hydroxylated α-Al2O3(0001), with 15.3 bridging OH per nm², reaction O-H* + Ga2Cl6 → O-Ga2Cl5* + HCl (first ligand exchange), 1.37 nm² cell / rev-vdW-DF2//r²SCAN+rVV10 (remark: not checked against measurements; other bonds change too) / energy of the separated products relative to the separated reactants: -0.88 eV / E(adsorbed products) − E(separated reactants), before desorption: -1.59 eV / energy needed to release the adsorbed product into the gas phase: 0.71 eV
gas-phase reaction VCl4 + CH3OH → V(CH3O)Cl3 + HCl / PW6B95-D3(BJ)//ωB97X-D3(BJ) (remark: the same calculation in ωB97M-V missed its lab check on transition metals' reaction enthalpies) / enthalpy change of the reaction at 298 K: -18.2 kJ/mol
fluorinated m-ZrO2(-111) with 18.0 F/nm², ligand transfer F* + AlCl(CH3)2 → Cl* + AlF(CH3)2, which hands Cl to a top Zr atom (originally bonded to 5 F and 3 O; already with 2 Cl in place of as many F), A = 1.33 nm² per surface cell / rev-vdW-DF2//r²SCAN+rVV10 (remark: not checked against measurements; the starting surface has a lower form; the surface is metastable, as it has a lower form) / adsorption energy before reaction (negative if bound): -1.17 eV / energy of the adsorbed products relative to the separated reactants, before desorption: -0.79 eV
wurtzite BeO with Mg on 16.7% of the cation sites, stress-free, one quasi-random Be40Mg8O48 cell, uniform polarization reversal through the layered hexagonal structure / HSE06 on r²SCAN+rVV10 geometries (remark: not checked against measurements) / ferroelectric switching barrier: 236.8 meV per formula unit
clean p(2×2)-reconstructed Si0.5Ge0.5(100) surface with asymmetric dimers, O atom (bonded to O, and to Ge of the surface) of intact adsorbed O3, θ = 0.82 nm⁻² / HSE06 ΔSCF on r²SCAN+rVV10 geometries (remark: not checked against measurements; one random arrangement of the alloy; at best metastable, as a reacted form is lower; less sure, as electrons probably drifted into a level that the hole pulls down) / O 1s binding energy minus that of O bonded to O in gaseous O3: -5.05 eV
hexagonal lanthana (P-3m1), pair made of the O vacancy and Zr at the La position (V_O–Zr_La), charge -2, spin 3/2, on the O site with 4 La at a mean 2.39 Å, about C3v symmetry, nucleus: La with 7 O at 2.36 to 2.79 Å, 3.7 Å from the atom with the most spin / DD-PBE0 on HSE06 geometries (remark: hardly checked against measurements for such a metal; the orbital term is left out, and may be large; the isotropic part lacks core polarization) / ¹³⁹La isotropic hyperfine coupling constant: 56.4 MHz / anisotropic ¹³⁹La hyperfine coupling constant b (A∥ = a + 2b): 6.73 MHz
post-reactive complex for ReCl5 + Si2H6 → Re(SiH3)Cl4 + SiH3Cl (silylation, gas phase), multiplicity = 3 / ωB97X-D3(BJ) (ωB97X-V for some structures) / entropy relative to the separated reactants at 298 K and 1 bar: -141.0 J/(mol K)
gaseous NEtMe2, name: ethyldimethylamine / G0W0@ωB97X-D3(BJ)//ωB97X-D3(BJ) (remark: not checked against measurements) / electron binding energy of occupied level 11, numbered downward from the highest with degenerate levels taken together: 21.4 eV / electron binding energy of occupied level 12, numbered downward from the highest with degenerate levels taken together: 22.9 eV / electron binding energy of occupied level 13, numbered downward from the highest with degenerate levels taken together: 24.1 eV / electron binding energy of occupied level 14, numbered downward from the highest with degenerate levels taken together: 28.5 eV
ZnSe (F-43m) with Cl on 3.12% of the Se sites (6.9×10²⁰ cm⁻³), periodic array of neutral dopants, at the undoped r2SCAN lattice, no spin-orbit coupling / HSE06 on r²SCAN geometries (remark: not checked against measurements; the sampled k-points may miss some valleys) / electron Fermi energy referenced to the conduction band edge: 1.175 eV
antiparallel bilayer of GaSe-type InS on SnSe2 sliding from AbC AccA to AbC BaaB stacking, stacking sequence read from the bottom up, capital letters denote anions, lattice-matched by strain / rev-vdW-DF2 (remark: not checked against measurements; sensitive to the choice of valence shells) / interlayer binding energy (in AbC AccA stacking): 16.35 meV/Å² / activation energy for interlayer sliding from AbC AccA stacking: 18.57 meV per unit cell / sliding energy barrier per unit area out of AbC AccA stacking: 1.440 meV Å⁻² / per-cell sliding energy barrier out of AbC BaaB stacking: 15.36 meV per unit cell / peak shear stress between the layers when sliding away from AbC AccA stacking: 300 MPa
adsorbate-free Ta(110), surface Ta atom (bonded to 10 Ta, and to Si and Cl of the adsorbate; 0.1 Å above the adsorbate-free surface's top heavy atom; Ta-Ta 2.78 to 3.52 Å, Ta-adsorbate Si 2.47 Å, Ta-adsorbate Cl 2.55 Å; one of 2 alike) beside reacted SiCl4 (split into ClSi (on Ta) and 3 × Cl (on Ta)), θ = 0.81 nm⁻² / PBEsol ΔSCF on r²SCAN+rVV10 geometries (remark: its lab check passed, but had no case like this; other products may be lower) / Ta 4f7/2 BE (vs. E_F, one-point calibration to experiment): 21.86 eV / Ta 4f7/2 binding energy shift relative to the substrate peak: 0.29 eV
amorphous In-Ga-Zn oxide (In:Ga:Zn = 5:1:6), O atom (bonded to 2 In and 2 Zn; 3.27 Å from the defect) at an O vacancy holding two H (charge +2; as one H on metal and a hydroxyl; the missing O was bonded to 4 Zn; nearest metals Zn at 1.9 Å, Zn at 1.9 Å, Zn at 2.0 Å, Zn at 2.0 Å and Ga at 3.6 Å) / r2SCAN meta-GGA (remark: not checked against measurements; a learned potential made the glass; without the cell's charged background, about 0.2 eV higher per unit of positive charge; with the core hole its sign may differ) / initial-state O 1s core-level shift (CLS) from the mean O binding energy in the defect-free film: -0.12 eV / change in the atom's initial-state O 1s binding energy on introducing the defect: 0.00 eV
zinc blende indium phosphide, O at the P position (O_P), charge 0, Td symmetry, atom: the defect's O, with 4 In as neighbours / r2SCAN meta-GGA (remark: may depend on the cell's size and k-points) / ω_E (stiffest axis, all other atoms clamped): 242 cm⁻¹ / ν̃_E (intermediate-stiffness axis, all other atoms fixed): 241 cm⁻¹ / ν̃_E (softest axis, all other atoms fixed): 240 cm⁻¹
bare Ru(0001) substrate, ordered monolayer of C6H6O (R-OH → RO* + ½ H2, R = phenyl), 3.17 molecules/nm², 1 per cell / rev-vdW-DF2 (remark: this kind of calculation missed its lab check; such tilts were far too large; a ring has leant over, and binds through its carbons) / chain tilt with respect to the substrate normal: 68 degrees
gas-phase reaction Ru(C2H5)Cp(CO)2 + Si(NH2)4 → Ru(C2H5)(NH2)(CO)2 + Si(NH2)3(cyclo[CHCHCHCHCH]), second reactant: a molecular model of an amino group; surface modeled: silicon nitride / PW6B95-D3(BJ)//ωB97X-D3(BJ) (remark: not checked against measurements; another of the model's groups binds in the highest saddle, which may lie too low) / relative enthalpy ΔH of the singlet TS in step 2 of 2 at 298 K (separated reactants as zero): 153.0 kJ/mol
Si vacancy near the interface of ZrO2/SiO2 on (001)-oriented Si, Si side of interface 1 (upper Si(001) face adjoining SiO2), depth 1.7 Å, site with 4 Si neighbors / HSE06 hybrid DFT (remark: one site in one model) / integrated spin density in charge state -2: 0.00 μB / nearest Si–Si spacing across the vacancy for q = -2: 3.25 Å
co-substituted layered hexagonal Al0.75Sc0.25N (no buckling allowed) with Hf at a cation fraction of 4.17% and C at an anion fraction of 4.17%, unstressed, disorder represented by a single Al34Sc12Hf2C2N46 quasirandom cell / r²SCAN+rVV10 (remark: not checked against measurements) / lattice parameter a: 3.411 Å / c-axis lattice parameter: 4.310 Å
beta-gallium(III) oxide (C2/m), pair made of Ti at the Ga position and Li at the Ga position (Ti_Ga–Li_Ga), charge 0, spin 1/2, on the Ga site with 4 O at a mean 1.84 Å and the Ga site with 6 O at a mean 2.00 Å, about C1 symmetry, nucleus: O with 2 Ga at 1.89 to 2.01 Å and 1 Li at 1.95 Å, with the most spin / HSE06 hybrid DFT / principal component of A(¹⁷O) with the smallest absolute value: 65.9 MHz / ¹⁷O HFC principal value A_ii (second largest in magnitude): 68.6 MHz / ¹⁷O HFC principal value A_ii (greatest in magnitude): -313 MHz / core-polarisation term of the isotropic ¹⁷O HFCC: 108 MHz
β-Si3N4(0001) terminated with 6.0 NH2 and 6.0 NH groups per nm², reaction N-H* + Al(iBu)3 → N-Al(iBu)2* + isobutane (first ligand exchange), lateral cell size 1.50 nm² / RPBE//r²SCAN+rVV10 (remark: not checked against measurements) / reactant adsorption energy (negative if bound): 0.09 eV / reaction energy with reactants and products at infinite separation: -0.82 eV / reaction energy from separated reactants to separated products at the most favorable site found: -0.77 eV / energy of reaction with all products still adsorbed, relative to the isolated reactants: -0.39 eV / energy change on desorption of the product molecule (adsorbed → gas): -0.43 eV
Zr(CH3O)(CH3)* dissociation to Zr(CH3O)* and CH3* on the Si termination of ZrSi2(021) (c < a < b setting) / r²SCAN+rVV10//rev-vdW-DF2 (remark: this method puts whole depositions too far uphill) / Δ_rE for separately adsorbed species: -0.86 eV
the aqueous cleavage of the Si-O bond of Si(OH)2-O in the ring Si(OH)2O(SiH2O) (a cluster model of strained SiO2) by OH⁻ with N(CH3)4⁺, 3 further explicit waters, etchant at 1 mol/L, its parts already together, associative path / LC-ωPBE-D3(BJ)/SMD//B3LYP-D4 (remark: this method missed its lab check) / free energy of the pre-reaction complex with respect to the isolated reactants at 25 °C: -31.2 kJ/mol / Gibbs activation energy ΔG‡ of TS1 measured from the separate reactants (2 H transfers with formation of the Si-O bond, 25 °C): 0.7 kJ/mol / ΔG_IM relative to the sum of the isolated reactants (adduct intermediate, T = 25 °C): -53.9 kJ/mol / G_rel(TS2) at 25 °C (Si–O bond rupture, isolated reactants = 0): -45.1 kJ/mol / Gibbs free energy of the product complex relative to the separated reactants at 25 °C: -123.1 kJ/mol
gas-phase reaction Mo(NH2)2F4 + NH3 → Mo(NH2)3F3 + HF / CCSD(T)//ωB97X-D3(BJ) (remark: the same calculation in ωB97M-V missed its lab check on activation energies; its basis overbinds saddles with such heavy atoms, so the barrier is probably too low) / activation enthalpy at 298 K relative to the separated reactants on the singlet surface: 47.7 kJ/mol
amorphous gallium-zinc oxide (2:1 Ga:Zn), O atom (bonded to 2 Ga; 3.54 Å from the defect) at an O vacancy holding two H (charge +2; as one H on metal and a hydroxyl; the missing O was bonded to 2 Ga and 1 Zn; nearest metals Ga at 1.8 Å, Ga at 1.9 Å, Zn at 3.2 Å, Ga at 3.4 Å and Ga at 3.5 Å) / r2SCAN meta-GGA (remark: not checked against measurements; a learned potential made the glass; without the cell's charged background, about 0.2 eV higher per unit of positive charge; with the core hole its sign may differ) / initial-state O 1s core-level shift (CLS) from the mean O binding energy in the defect-free film: -0.61 eV / change in the atom's initial-state O 1s binding energy on introducing the defect: 0.03 eV
planar-constrained hexagonal h-AlN with 8.33% of the cations replaced by Sr and 8.33% by Ge, unstressed, disorder represented by a single Al40Sr4Ge4N48 quasirandom cell / HSE06 on r²SCAN+rVV10 geometries (remark: not checked against measurements) / E − E_wz: 318.1 meV per formula unit
amorphous indium-zinc oxide (1:5 In:Zn), O atom (bonded to 4 Zn; 3.22 Å from the defect) at interstitial H (charge -1; as H on metal; nearest metals Zn at 1.6 Å, Zn at 1.7 Å, Zn at 2.9 Å, Zn at 3.2 Å and Zn at 3.2 Å) / LAK on r²SCAN geometries (remark: such values missed their lab check; a learned potential made the glass; usually not the lowest form at this charge; includes a lasting rearrangement of the glass; the sign means little, as η is near 1) / ¹⁷O C_Q: -1.17 MHz
CH3CH2C* → CH3CHC* + H* on the Al-terminated D0₂₃ ZrAl3(110) surface / optB88-vdW//rev-vdW-DF2 (remark: not checked against measurements) / Δ_rE for separately adsorbed species: 0.05 eV
a Ga vacancy near the interface of pseudomorphic Al0.25Ga0.75N on GaN(0001), 1.6 Å into the Al0.25Ga0.75N from interface 1, the Ga face, (0001), of GaN against Al0.25Ga0.75N, at a site bonded to 4 N, Fermi level at the VBM of GaN, against α-Ga / r2SCAN meta-GGA (remark: one site in one model; a broken-symmetry spin state; not checked against measurements) / defect formation energy E_f for q = +1: 7.40 eV
wet chemical oxidation of the Al-P bond in AlP (cluster model Al(OH)2(H2O)-PH2) by aqueous Br2, 3 more waters included explicitly, 1 mol dm⁻³ etchant, oxidation proceeds stepwise / r²SCAN-D4/SMD//B3LYP-D4 (remark: this method missed its lab check; no saddle was found, so a constrained structure stands in for it; in ωB97M-V/SMD it lies below a neighboring minimum, so is no barrier from that side; includes the metal's uptake of water; the metal may hold too few waters) / Gibbs free energy of the 1st TS referenced to reactants at infinite separation, P–Br forming and Br–Br cleaving, T = 25 °C: -12.8 kJ/mol / G_rel(TS2) at 25 °C (Al–P bond rupture, isolated reactants = 0): -205.6 kJ/mol
OsAl (Pm-3m), Be on Al's site / PBEsol on r²SCAN geometries (remark: not checked against measurements) / heat of solution of beryllium (references: bulk Be and bulk Al): 1.09 eV
reaction CuCl* + H* → Cu* + HCl* on Al/Cu-terminated θ-CuAl2(101) / RPBE//rev-vdW-DF2 (remark: this method puts whole depositions too far uphill) / Δ_rE for separately adsorbed species: 1.22 eV
reaction SiH(CH3)3(g) → SiC(s) + H2(g) + 2 CH4(g) / rev-vdW-DF2 (remark: not checked against measurements) / reaction energy without zero-point or thermal corrections: -0.45 eV / reaction Gibbs energy at 200 °C with all gaseous species at partial pressures of 1 bar: -1.55 eV / reaction Gibbs energy at 300 °C with all gaseous species at partial pressures of 1 bar: -1.74 eV / reaction Gibbs energy at 400 °C with all gaseous species at partial pressures of 1 bar: -1.93 eV
one Co adatom on 0.25 ML C/Cu(100) / DFT (PBEsol) (remark: not checked against measurements; the added element's arrangement is assumed) / adatom migration barrier for hopping in the most favourable direction: 0.553 eV